Simulation summary

Within r2SCAN meta-GGA, Al-doped, O-deficient tetragonal ZrO2 (P42/nmc) with Al on 12.5% of cation sites and compensating vacancies on 3.12% of O sites (epitaxially strained to the (111) plane of the polar phase at 0% biaxial strain, in its own lowest-energy orientation, single Zr28Al4O62 SQS) (remark: not checked against measurements; the tetragonal cell is distorted, and is tetragonal only on average) is found to have a shortest cell edge in the pseudocubic setting of 5.060 angstrom, an intermediate-length cell edge in the pseudocubic setting of 5.094 angstrom and a longest pseudocubic lattice parameter of 5.203 angstrom.
polar orthorhombic ZrO2 (space group 29) with a cation-site Ce fraction of 6.25% (epitaxially strained to the (001) plane of the polar phase at +2% biaxial strain, in its own lowest-energy orientation, single Zr30Ce2O64 SQS) was studied in DFT-LDA (remark: not checked against measurements), where its shortest cell edge in the pseudocubic setting equals 4.973 angstrom, its intermediate-length cell edge in the pseudocubic setting equals 5.144 angstrom and its longest pseudocubic lattice parameter equals 5.334 angstrom.
orthorhombic antipolar ZrO2 (space group No. 61, Pbca) containing uncompensated oxygen vacancies on 1.56% of the O sublattice (Zr32O63 cell, energetically most favorable orientation of this phase when held to the polar phase's (001) plane at +2% equibiaxial strain) was studied in DFT-LDA (remark: not checked against measurements), where its shortest cell edge in the pseudocubic setting equals 4.898 angstrom, its intermediate-length cell edge in the pseudocubic setting equals 5.117 angstrom and its longest pseudocubic lattice parameter equals 5.317 angstrom.
Tb-doped, O-deficient tetragonal ZrO2 (P42/nmc) with Tb on 12.5% of cation sites and compensating vacancies on 3.12% of O sites (fully relaxed, single Zr28Tb4O62 SQS) was studied in r2SCAN+rVV10 (remark: not checked against measurements), where its shortest cell edge in the pseudocubic setting equals 5.134 angstrom, its intermediate-length cell edge in the pseudocubic setting equals 5.135 angstrom and its longest pseudocubic lattice parameter equals 5.164 angstrom.
polar Pca2₁ ZrO2 containing La on 6.25% of cation sites together with compensating O-site vacancies on 1.56% of O sites (epitaxially strained to the (111) plane of the polar phase at -3% biaxial strain, in its own lowest-energy orientation, single Zr30La2O63 SQS) was studied in r2SCAN meta-GGA (remark: not checked against measurements), where its shortest cell edge in the pseudocubic setting equals 5.079 angstrom, its intermediate-length cell edge in the pseudocubic setting equals 5.121 angstrom and its longest pseudocubic lattice parameter equals 5.254 angstrom.
Within DFT-LDA, antipolar o-Hf0.5Zr0.5O2 (Pbca) with 3.12% Be cation substitution compensated by 1.56% vacancies on the O sublattice (epitaxially strained to the (001) plane of the polar phase at -2% biaxial strain, in its own lowest-energy orientation, single Zr16Hf15BeO63 SQS) (remark: not checked against measurements) is found to have a shortest cell edge in the pseudocubic setting of 4.895 angstrom, an intermediate-length cell edge in the pseudocubic setting of 5.087 angstrom and a longest pseudocubic lattice parameter of 5.205 angstrom.
polar Pca2₁ ZrO2 containing Zn on 3.12% of cation sites together with compensating O-site vacancies on 1.56% of O sites (epitaxially strained to the (001) plane of the polar phase at +2% biaxial strain, in its own lowest-energy orientation, single Zr31ZnO63 SQS) was studied in GGA-PBEsol (remark: not checked against measurements), where its shortest cell edge in the pseudocubic setting equals 4.990 angstrom, its intermediate-length cell edge in the pseudocubic setting equals 5.150 angstrom and its longest pseudocubic lattice parameter equals 5.356 angstrom.
polar Pca2₁ Hf0.5Zr0.5O2 containing Lu on 6.25% of cation sites together with compensating O-site vacancies on 1.56% of O sites (epitaxially strained to the (111) plane of the polar phase at +2% biaxial strain, in its own lowest-energy orientation, single Hf15Zr15Lu2O63 SQS) was studied in DFT-LDA (remark: not checked against measurements), where its shortest cell edge in the pseudocubic setting equals 5.048 angstrom, its intermediate-length cell edge in the pseudocubic setting equals 5.072 angstrom and its longest pseudocubic lattice parameter equals 5.239 angstrom.